Simulation summary

According to r2SCAN+rVV10, the etch step *Mg + *OH + HF(g) → *Mg-F + H2O(g) (HF turning OH into H2O) on hydroxylated MgO(111), 13.1 bridging OH/nm² (simulation cell of 0.91 nm²) has a length of the new magnesium–fluorine bond in the reaction product of 1.99 Å.